{"formula": "single molybdenum adatom on suspended monolayer GaS without defects", "case": "where it lands", "xc": "r²SCAN+rVV10", "remark": "this method missed its lab check", "atom-to-midplane distance of the sheet [Å]": 4.32}
{"formula": "one Ru atom on free-standing pristine monolayer 1T-PtS2", "case": "at its deepest site", "xc": "r²SCAN+rVV10", "atom-to-midplane distance of the sheet [Å]": 0.50, "net atomic charge of Ru from Bader analysis [e]": 0.74, "Hirshfeld magnetic moment of Ru [μB]": 0.00, "total spin magnetic moment [μB]": 0, "nearest-neighbor Ru–S distance [Å]": 2.19, "nearest-neighbor Ru–Pt distance [Å]": 2.57}